DFT results

HSE06 gives SnCaS<sub>3</sub> [R-3c] a volume per atom of 23 Å³ per atom.
BEEF-vdW gives Au<sub>2</sub>Pd<sub>3</sub>Hf [Cmmm] a volume per atom of 17 Å³ per atom.
LAK predicts that MgLaNS [P4/mmm] has a volume per atom of 20 Å³ per atom.
r²SCAN+rVV10 gives ZrHfN<sub>2</sub> [I4<sub>1</sub>/amd] a volume per atom of 12 Å³ per atom.
PET-OMat-S (machine-learned potential) predicts that AuCuTlRbI<sub>4</sub> [C2] (+0.5% uniaxial strain parallel to [100]) has a volume per atom of 43 Å³ per atom.
HSE06 predicts that GaLiY [P6<sub>3</sub>/mmc] (under 4 GPa) has a volume per atom of 20 Å³ per atom.
r²SCAN predicts that In<sub>3</sub>AgIrTi<sub>3</sub> [P-6] has a volume per atom of 18 Å³ per atom.
SevenNet-0 (machine-learned potential) gives NiAuSb<sub>2</sub> [P-3m1] a volume per atom of 21 Å³ per atom.
optB88-vdW gives Sn2SSe [I41/amd] a volume per atom of 28 Å³ per atom.
rVV10 gives PbLu<sub>2</sub>I<sub>2</sub> [R-3m] a volume per atom of 35 Å³ per atom.
HISS predicts that Y<sub>2</sub>BaO<sub>2</sub> [I4/mmm] has a volume per atom of 29 Å³ per atom.
r²SCAN gives AlRbBr<sub>5</sub>Cl [P1] a volume per atom of 38 Å³ per atom.
PET-OMAD-S (machine-learned potential) predicts that ReV [Pm-3m] has a volume per atom of 14 Å³ per atom.
PET-OMAD-S (machine-learned potential) predicts that TaY<sub>3</sub>N<sub>4</sub> [Cmmm] has a volume per atom of 13 Å³ per atom.
vdW-DF-C09 gives Ti<sub>2</sub>HfS<sub>6</sub> [P-31m] a volume per atom of 19 Å³ per atom.
HSE06 gives CaSiSeO<sub>6</sub> [P312] a volume per atom of 11 Å³ per atom.